Al on Hf's site in free-standing monolayer 1T-HfS2 was studied in r2SCAN+rVV10 (remark: depends on the cell's size; a carrier spreads over the cell; one charge is never the lowest in HSE06 (negative U); such values missed their lab check), where its transition level above valence band (+1/0) equals -0.20 eV, its transition level below conduction band (+1/0) equals 1.83 eV, its transition level relative to the vacuum level (+1/0) equals -6.91 eV, its transition level above valence band (0/-1) equals 0.22 eV, its transition level below conduction band (0/-1) equals 1.40 eV and its transition level relative to the vacuum level (0/-1) equals -6.49 eV.

c-[CCHCHCHCH]* → CHCHCHCHC* on Mo(321) was studied in harmonic transition-state theory on RPBE//rev-vdW-DF2 (remark: the barrier may be far too high, as the path may not begin at the reactant's lowest pose), where its log10 of the forward rate constant in s⁻¹ (200 °C) equals -2.3, its log10 of the forward rate constant in s⁻¹ (300 °C) equals 0.4, its log10 of the forward rate constant in s⁻¹ (400 °C) equals 2.3 and its log10 of the backward rate constant in s⁻¹ (300 °C) equals -0.2.

Within LDA, the PtS2 (top)/GaS (bottom) bilayer with antiparallel orientation and AbbA BaC stacking (anion positions in capital letters, lowest plane first, strained to remove the lattice mismatch) (remark: not checked against measurements) is found to have an interlayer spacing between the facing atomic planes of 2.962 Å, an electrostatic potential step (vacuum above minus below) of -120.0 mV, an interlayer shear mode of rigid layers of 15.9 cm-1 and an interlayer breathing mode of rigid layers of 31.1 cm-1.

V_O defect in amorphous In-Zn oxide, In/Zn = 1/5 (structure 4, 150 atoms per cell) was studied in r2SCAN + transition-state theory (remark: a learned potential made the glass; not checked against measurements; the highest saddle's energy is only estimated), where its activation energy of the defect's diffusivity (charge +2, 100 to 400 °C) equals 1.09 eV and its log10 of the diffusivity's Arrhenius prefactor in cm²/s (charge +2, 100 to 400 °C) equals -1.6.

orthorhombic TNSe (relaxed using the r2SCAN functional, a the shortest axis and c the longest) was studied in r2SCAN with spin–orbit coupling + Boltzmann transport with a constant mean free path (remark: the same calculation in r2SCAN missed its lab check; without dispersion, so weakly bound layers or chains may lie too far apart; the mean Hall coefficient's sign depends on the scattering that is assumed; so anisotropic that a polycrystal's value can lie far from the mean), where its ordinary weak-field Hall coefficient at 295 K (negative if electron-like) (field along a) equals 15.1 ×10⁻¹⁰ m³/C, its ordinary weak-field Hall coefficient at 295 K (negative if electron-like) (field along b) equals 134 ×10⁻¹⁰ m³/C, its ordinary weak-field Hall coefficient at 295 K (negative if electron-like) (field along c) equals -82.3 ×10⁻¹⁰ m³/C and its ordinary weak-field Hall coefficient at 295 K (negative if electron-like) (averaged over directions) equals 22.2 ×10⁻¹⁰ m³/C.

Substitutional Al on the Si site (AlSi) in hafnium orthosilicate (HfSiO4) (I41/amd) (charge +1, spin 1, about C2 symmetry, nucleus: Si with 4 O at 1.62 to 1.63 Å, 3.27 Å from the atom with the most spin, mean of 2 alike) was studied in HSE06 (remark: a lower, rearranged state exists), where its net spin on the atom (in its Voronoi cell) equals -0.002 electrons and its net p spin on the atom (in its PAW sphere) equals -0.001 electrons.

the gas-phase reaction Bi(NHMe)3 → Bi(NHMe)2 + NHMe was studied in a collision-limit estimate on ωB97M(2)//PBE0-D3(BJ) (remark: not checked against measurements), where its log10 of an upper bound on the high-pressure rate constant in s⁻¹ (200 °C) equals -5.1, its log10 of an upper bound on the high-pressure rate constant in s⁻¹ (300 °C) equals -0.8 and its log10 of an upper bound on the high-pressure rate constant in s⁻¹ (400 °C) equals 2.1.

Within PBEsol, polar orthorhombic HfO2 (space group Pca2_1) with 6.25% of the cations replaced by Al and 6.25% by Ta ((001) film, -2% biaxial strain, Hf28Al2Ta2O64 SQS cell, single domain, axis 1 = long axis, axis 3 ∥ P (fluorite reference)) (remark: not checked against measurements) is found to have a piezoelectric constant e33 of -0.80 C/m², a piezoelectric constant e31 of -1.28 C/m², a piezoelectric constant e32 of -1.51 C/m², a piezoelectric constant e15 of -0.22 C/m² and a piezoelectric constant e24 of 0.66 C/m².

Within rev-vdW-DF2, the AlBrI3* → AlBrI2* + I* step on the Al-terminated γ-TiAl(110) slab is found to have a Al-I distance in the transition state (breaking bond) of 3.27 Å, a magnitude of the transition state's imaginary frequency (rigid slab) of 37 cm-1, a net Bader charge on the adsorbate in the transition state of -1.87 e and a zero-point correction to the forward barrier of 0.00 eV.

CCHCHCHCHC_ads on iridium (111) was studied in optB88-vdW//rev-vdW-DF2 (remark: the same calculation in rev-vdW-DF2 missed its lab check), where its formation energy (against CH4(g) and H2(g)) equals 5.53 eV.

Within r2SCAN+rVV10, the reaction O-Hf(NEt2)3* + NH3 → O-Hf(NH2)(NEt2)2* + HNEt2 (co-reactant's ligand exchange; following O-H* + Hf(NEt2)4 → O-Hf(NEt2)3* + HNEt2; the grafted Hf is bonded to one O and one OH of the surface) on α-cristobalite SiO2(101) with 4.9 single silanols per nm² (1.63 nm² cell) is found to have a Bader charge of the reacting Hf atom at the transition state of 2.54 e and a Bader charge of the reacting H atom at the transition state of 0.48 e.

Within r2SCAN, a vacancy–H defect pair (Va_As–H_i) in CuAu-I ordered In0.5Ga0.5As (P-4m2) (ordered alloy, lowest-energy configuration for each charge state) (remark: not checked against measurements) is found to have a lowest principal value of the elastic dipole (positive if it expands the crystal) (charge +2, Fermi level at the valence band top) of -1.8 eV, a middle principal value of the elastic dipole (positive if it expands the crystal) (charge +2, Fermi level at the valence band top) of 1.1 eV and a highest principal value of the elastic dipole (positive if it expands the crystal) (charge +2, Fermi level at the valence band top) of 10.7 eV.

wurtzite-structure Al0.75Sc0.25N with 12.5% of its cation sites occupied by Gd (zero external stress, single Al30Sc12Gd6N48 SQS cell, lowest-lying free (unconstrained) switching path found, 48-f.u. cell) was studied in HSE06 on r2SCAN+rVV10 geometries (remark: 4f levels left out), where its theoretical band gap (at the transition state) equals 3.9 eV.

the gas-phase dissociation Te(vinyl)Cl⁺ → TeCl⁺ + C2H3 was studied in ωB97M-V//ωB97X-D3(BJ) (remark: not checked against measurements), where its dissociation energy at 0 K equals 3.26 eV.

Within r2SCAN, a Ga atom (neighbours O at 1.81, 1.85, 1.90 and 2.00 Å; nearest metal Ga at 2.98 Å; 2.03 Å from the defect) at an O vacancy (charge +1; the missing O was bonded to 1 In and 2 Ga; nearest metals Ga at 1.8 Å, Ga at 2.0 Å, In at 2.1 Å, Ga at 3.6 Å and Ga at 3.6 Å) in amorphous In-Ga oxide (In:Ga = 1:5) (remark: a learned potential made the glass; this form is never the stable one in HSE06) is found to have a net s spin on the atom (in its PAW sphere) of 0.004 electrons, a net p spin on the atom (in its PAW sphere) of 0.007 electrons and a net d spin on the atom (in its PAW sphere) of 0.005 electrons.

Within PBEsol ΔSCF on r2SCAN+rVV10 geometries, a Cl atom (in Cl2MoO; bonded to Mo, and to W of the surface) of the adsorbed product of the step MoO2Cl2 → MoOCl2* + O* on adsorbate-free W (110) facet (surface coverage 0.88 nm⁻²) (remark: its lab check passed, but had no case like this; the product may have lower forms) is found to have a core-level Cl 2p3/2 binding energy (from the Fermi level, calibrated to one measured line) of 198.71 eV.

polar orthorhombic (Pca21) ZrO2 with Sc on 6.25% of the cation sites and compensating vacancies on 1.56% of the O sites ((001) film, +2% biaxial strain, Zr30Sc2O63 SQS cell, single domain, axis 1 = long axis, axis 3 ∥ P (fluorite reference)) was studied in LDA (remark: not checked against measurements), where its piezoelectric constant e33 equals -2.12 C/m², its piezoelectric constant e31 equals -1.94 C/m², its piezoelectric constant e32 equals -1.75 C/m², its piezoelectric constant e15 equals -0.38 C/m² and its piezoelectric constant e24 equals 0.61 C/m².

An In atom (bonded to 5 O; 3.15 Å from the defect) at an O vacancy holding one H (charge +1; as H on metal; the missing O was bonded to 3 In; nearest metals In at 2.1 Å, In at 2.3 Å, In at 3.1 Å, In at 3.7 Å and In at 3.9 Å) in amorphous In2O3 was studied in r2SCAN (remark: such values missed their lab check, which had only other elements; a learned potential made the glass; includes a lasting rearrangement of the glass), where its quadrupole coupling C_Q of ¹¹⁵In equals 331 MHz and its field-gradient asymmetry η equals 0.85.

aqueous Zn(OH)(H2O)2-OGa(OH)2(H2O) (before any attack on the bond shown by the dash, its lowest tautomer has a proton moved) was studied in ωB97M-V/SMD//B3LYP-D4, where its Zn-O Wiberg bond order (bond to the leaving group) equals 0.14, its intrinsic atomic orbital charge on the central Zn equals 1.56 e, its intrinsic atomic orbital charge on the leaving O equals -0.97 e, its HOMO energy equals -10.347 eV and its LUMO energy (may be a diffuse state) equals 0.293 eV.

Within HSE06, an O vacancy holding one H in amorphous Ga-Zn oxide (Ga:Zn = 2:1) (mean over the 4 sites having 2 Ga and 2 Zn as neighbours) (remark: a learned potential made the glass; not checked against measurements; leaves out levels buried in the valence band; some of its traps are shallow in r2SCAN, and may ionise in a larger cell) is found to have a filled Kohn-Sham defect level relative to the conduction band minimum (charge -1) of -1.46 eV.

Within rev-vdW-DF2, Cr(CO)6/H(1 ML, fcc)/Ru(0001) (adsorbed without dissociation, 0.99/nm²) (remark: not checked against measurements) is found to have an adsorption energy (negative if bound) of -0.34 eV.

Within HSE06-D3//r2SCAN+rVV10, Hf(MeCp)2Me(OMe) adsorbed on bare α-MoO3(010) (coverage 0.77 per nm², reacted: split into HfC13H17O (on O) and CH3 (on O), 1 Hf-C bond opened) (remark: not checked against measurements; electrons probably enter the slab's conduction band, so it's sensitive to the cell and method; other products may be lower) is found to have a reactive adsorption energy from the gas (negative if exothermic) of -1.81 eV.

the gas-phase reaction SnCl4(OMe2) → SnCl4 + Me2O was studied in ωB97M(2)//PBE0-D3(BJ) (remark: not checked against measurements), where its bond dissociation enthalpy at 298 K equals 36.9 kJ/mol.

the gas-phase dissociative ionization e⁻ + SiH3(StBu) → SiH2(StBu)⁺ + H + 2 e⁻ was studied in ωB97M-V//ωB97X-D3(BJ) (remark: not checked against measurements), where its thermochemical threshold energy at 0 K equals 10.39 eV.